Simulation summary

r2SCAN+rVV10 predicts that amorphous Ge17Si14Se57Te12 (remark: a learned potential made the glass) has a phonon heat capacity Cv(100 K) in the harmonic approximation of 0.208 J/g·K, a phonon heat capacity Cv(150 K) in the harmonic approximation of 0.252 J/g·K, a phonon heat capacity Cv(200 K) in the harmonic approximation of 0.277 J/g·K, a phonon heat capacity Cv(250 K) in the harmonic approximation of 0.291 J/g·K, a phonon heat capacity Cv(300 K) in the harmonic approximation of 0.301 J/g·K and a phonon heat capacity Cv(400 K) in the harmonic approximation of 0.311 J/g·K.
r2SCAN+rVV10 gives melt-quenched amorphous Si0.45N0.27H0.28 (ρ = 1.981 g/cm³) (remark: a learned potential made the glass) a phonon heat capacity Cv(100 K) in the harmonic approximation of 0.271 J/g·K, a phonon heat capacity Cv(150 K) in the harmonic approximation of 0.443 J/g·K, a phonon heat capacity Cv(200 K) in the harmonic approximation of 0.596 J/g·K, a phonon heat capacity Cv(250 K) in the harmonic approximation of 0.726 J/g·K, a phonon heat capacity Cv(300 K) in the harmonic approximation of 0.833 J/g·K and a phonon heat capacity Cv(400 K) in the harmonic approximation of 0.993 J/g·K.
r2SCAN+rVV10 gives melt-quenched amorphous Ge44Te30Sb20As6 (remark: a learned potential made the glass) a phonon heat capacity Cv(100 K) in the harmonic approximation of 0.188 J/g·K, a phonon heat capacity Cv(150 K) in the harmonic approximation of 0.218 J/g·K, a phonon heat capacity Cv(200 K) in the harmonic approximation of 0.231 J/g·K, a phonon heat capacity Cv(250 K) in the harmonic approximation of 0.238 J/g·K, a phonon heat capacity Cv(300 K) in the harmonic approximation of 0.242 J/g·K and a phonon heat capacity Cv(400 K) in the harmonic approximation of 0.246 J/g·K.
r2SCAN+rVV10 predicts that melt-quenched amorphous Te79Ge21 (remark: a learned potential made the glass) has a phonon heat capacity Cv(500 K) in the harmonic approximation of 0.213 J/g·K and a phonon heat capacity Cv(600 K) in the harmonic approximation of 0.213 J/g·K.
r2SCAN+rVV10 predicts that melt-quenched amorphous Al2O3-BaO (molar ratio 36.1:63.9) (remark: a learned potential made the glass) has a phonon heat capacity Cv(500 K) in the harmonic approximation of 0.503 J/g·K and a phonon heat capacity Cv(600 K) in the harmonic approximation of 0.522 J/g·K.
r2SCAN+rVV10 predicts that amorphous Si66Al34 oxynitride with 35% N (remark: a learned potential made the glass) has a phonon heat capacity Cv(100 K) in the harmonic approximation of 0.214 J/g·K, a phonon heat capacity Cv(150 K) in the harmonic approximation of 0.373 J/g·K, a phonon heat capacity Cv(200 K) in the harmonic approximation of 0.514 J/g·K, a phonon heat capacity Cv(250 K) in the harmonic approximation of 0.634 J/g·K, a phonon heat capacity Cv(300 K) in the harmonic approximation of 0.734 J/g·K and a phonon heat capacity Cv(400 K) in the harmonic approximation of 0.882 J/g·K.
r2SCAN+rVV10 gives melt-quenched amorphous Te51Si49 (remark: a learned potential made the glass) a phonon heat capacity Cv(100 K) in the harmonic approximation of 0.182 J/g·K, a phonon heat capacity Cv(150 K) in the harmonic approximation of 0.225 J/g·K, a phonon heat capacity Cv(200 K) in the harmonic approximation of 0.254 J/g·K, a phonon heat capacity Cv(250 K) in the harmonic approximation of 0.272 J/g·K, a phonon heat capacity Cv(300 K) in the harmonic approximation of 0.283 J/g·K and a phonon heat capacity Cv(400 K) in the harmonic approximation of 0.296 J/g·K.
r2SCAN+rVV10 gives melt-quenched amorphous Zr0.86Hf0.14O2 (remark: a learned potential made the glass) a phonon heat capacity Cv(100 K) in the harmonic approximation of 0.161 J/g·K, a phonon heat capacity Cv(150 K) in the harmonic approximation of 0.254 J/g·K, a phonon heat capacity Cv(200 K) in the harmonic approximation of 0.327 J/g·K, a phonon heat capacity Cv(250 K) in the harmonic approximation of 0.381 J/g·K, a phonon heat capacity Cv(300 K) in the harmonic approximation of 0.419 J/g·K and a phonon heat capacity Cv(400 K) in the harmonic approximation of 0.468 J/g·K.
r2SCAN+rVV10 predicts that melt-quenched amorphous As20Se80 (remark: a learned potential made the glass) has a phonon heat capacity Cv(500 K) in the harmonic approximation of 0.313 J/g·K and a phonon heat capacity Cv(600 K) in the harmonic approximation of 0.315 J/g·K.
r2SCAN+rVV10 gives melt-quenched amorphous Ta2O5-Al2O3 (molar ratio 72:28) (remark: a learned potential made the glass) a phonon heat capacity Cv(500 K) in the harmonic approximation of 0.401 J/g·K and a phonon heat capacity Cv(600 K) in the harmonic approximation of 0.418 J/g·K.
r2SCAN+rVV10 predicts that amorphous Hf54Y46 oxide (remark: a learned potential made the glass) has a phonon heat capacity Cv(100 K) in the harmonic approximation of 0.139 J/g·K, a phonon heat capacity Cv(150 K) in the harmonic approximation of 0.208 J/g·K, a phonon heat capacity Cv(200 K) in the harmonic approximation of 0.260 J/g·K, a phonon heat capacity Cv(250 K) in the harmonic approximation of 0.298 J/g·K, a phonon heat capacity Cv(300 K) in the harmonic approximation of 0.325 J/g·K and a phonon heat capacity Cv(400 K) in the harmonic approximation of 0.359 J/g·K.
r2SCAN+rVV10 predicts that melt-quenched amorphous Te38Se31Sb19Ge12 (remark: a learned potential made the glass) has a phonon heat capacity Cv(500 K) in the harmonic approximation of 0.235 J/g·K and a phonon heat capacity Cv(600 K) in the harmonic approximation of 0.236 J/g·K.
r²SCAN gives amorphous Pd81Si14Cu5 (remark: a learned potential made the glass) a phonon heat capacity Cv(100 K) in the harmonic approximation of 0.179 J/g·K, a phonon heat capacity Cv(150 K) in the harmonic approximation of 0.218 J/g·K, a phonon heat capacity Cv(200 K) in the harmonic approximation of 0.236 J/g·K, a phonon heat capacity Cv(250 K) in the harmonic approximation of 0.246 J/g·K, a phonon heat capacity Cv(300 K) in the harmonic approximation of 0.252 J/g·K and a phonon heat capacity Cv(400 K) in the harmonic approximation of 0.259 J/g·K.
r²SCAN gives a-Al20Ca80 (remark: a learned potential made the glass) a phonon heat capacity Cv(100 K) in the harmonic approximation of 0.492 J/g·K, a phonon heat capacity Cv(150 K) in the harmonic approximation of 0.575 J/g·K, a phonon heat capacity Cv(200 K) in the harmonic approximation of 0.612 J/g·K, a phonon heat capacity Cv(250 K) in the harmonic approximation of 0.630 J/g·K, a phonon heat capacity Cv(300 K) in the harmonic approximation of 0.641 J/g·K and a phonon heat capacity Cv(400 K) in the harmonic approximation of 0.651 J/g·K.
r2SCAN+rVV10 gives melt-quenched amorphous SiO2-Al2O3-TiO2-B2O3 (molar ratio 50.3:19.5:23.9:6.3) (remark: a learned potential made the glass) a phonon heat capacity Cv(500 K) in the harmonic approximation of 0.957 J/g·K and a phonon heat capacity Cv(600 K) in the harmonic approximation of 1.01 J/g·K.
r²SCAN gives a-Fe69Si16Ta10P5 (remark: a learned potential made the glass) a phonon heat capacity Cv(100 K) in the harmonic approximation of 0.208 J/g·K, a phonon heat capacity Cv(150 K) in the harmonic approximation of 0.285 J/g·K, a phonon heat capacity Cv(200 K) in the harmonic approximation of 0.327 J/g·K, a phonon heat capacity Cv(250 K) in the harmonic approximation of 0.352 J/g·K, a phonon heat capacity Cv(300 K) in the harmonic approximation of 0.366 J/g·K and a phonon heat capacity Cv(400 K) in the harmonic approximation of 0.382 J/g·K.